With RPBE//r2SCAN+rVV10, we obtain for the reaction O-Cu(hfac)* + H2O → O-Cu(OH)* + Hhfac (co-reactant's ligand exchange; following O-H* + Cu(hfac)2 → O-Cu(hfac)* + Hhfac; the grafted Cu is bonded to one O of the surface) on hydroxylated α-cristobalite SiO2(101) with 4.9 single silanols per nm² (1.63 nm² cell) (remark: r2SCAN+rVV10 missed its lab check on barriers; a higher saddle may lie on the way) a ΔE‡ (from the adsorbed state) of 1.32 eV, a transition state energy with respect to the isolated reactants of 0.90 eV, a reverse reaction barrier relative to the adsorbed product state of 0.06 eV and an Ea,overall incl. desorption (largest energy increase from any state to a later one) of 1.32 eV.

Calculations on an O atom (bonded to 3 Ga; 2.98 Å from the defect) at an O vacancy (charge 0; the missing O was bonded to 1 In and 3 Ga; nearest metals Ga at 1.5 Å, Ga at 2.0 Å, Ga at 2.4 Å, In at 2.5 Å and Ga at 3.2 Å) in amorphous In-Ga-Zn oxide (In:Ga:Zn = 1:4:1) with HSE06 on r2SCAN geometries (remark: such values missed their lab check; a learned potential made the glass) yield a ¹⁷O quadrupole coupling constant (C_Q) of 5.25 MHz.

Calculations on the complex formed by a N substitutional on O and an Y substitutional on Zr in monoclinic zirconia (P21/c) (charge +1, spin 1/2, on the O site with 3 Zr at a mean 2.09 Å, about C1 symmetry, nucleus: Zr with 7 O at 2.04 to 2.30 Å, 3.14 Å from the atom with the most spin) with PBEsol on HSE06 geometries (remark: the isotropic part lacks core polarization) yield an anisotropic component (A∥ − A_iso)/2 of the ⁹¹Zr hyperfine tensor of -3.43 MHz.

Calculations on the reaction (EtCp)* → CH3CH2CCHCHCHCH* on Co/Si-terminated CoSi2(110) with optB88-vdW//rev-vdW-DF2 (remark: not checked against measurements) yield a reaction energy with each species adsorbed separately of 0.09 eV.